First-principles data

Ni5In2 (Cccm), +3% biaxial strain in the (001) plane by TM -> N(E) within ~0.4 eV of E_F 1.080 states/eV per atom
Cd3 S4 Zn1 (Pm) by PBEsol+D3(BJ) (remark: doubtful: it includes the strain energy of another functional's geometry) -> E_f -0.69 eV atom⁻¹